Calculated properties

DFT-r2SCAN gives Rh<sub>2</sub>MgY<sub>6</sub> in Immm a v<sub>F</sub> (rms) of 1.57 10⁵ m/s, an unscreened plasma frequency along a of 1.98 eV, a plasma frequency for light polarized along b of 1.16 eV and an unscreened plasma frequency along c of 1.44 eV. r2SCAN+U with the gap of HSE06, with independent particles gives Mn<sub>7</sub>P<sub>6</sub>O<sub>24</sub> in P-1 a thin-film extinction coefficient (k) at λ = 365 nm of 0.26 and a film n at 365 nm of 1.88. rev-vdW-DF2 gives CuBC<sub>4</sub>N<sub>4</sub> in P-43m a net spin moment of 0.0 Bohr magnetons per atom. DFT-r2SCAN predicts that a (11-22)-oriented surface of Al<sub>3</sub>Au<sub>7</sub>Ca<sub>2</sub> in P-6m2 has a γ<sub>surf</sub> of 0.8 J/m².